First-principles data

Compound & Space group & Case & Theory & Result & expt. \\
\hline
wurtzite InSb & - & (112̄0) facet, top layer InSb, then InSb, from the bulk band edges & r2SCAN+rVV10 & IP 4.59 eV & InSb (F-43m): ionisation energy = 4.77 eV \\
Sr4Nb2O9 & P63/m & (0001) surface, ending in half a plane of Sr over 3 O & DFT (r2SCAN) & directionally averaged tensile surface stress -0.3 N/m & - \\